First-principles data

rock-salt CaSe (Fm-3m), interstitial Ca / DFT-HSE06 (remark: further charges may be stable) / E(+2/+1) - E_VBM: 2.79 eV / E_CBM - E(+2/+1): 0.18 eV / E(+1/0) - E_VBM: 2.92 eV / E_CBM - E(+1/0): 0.05 eV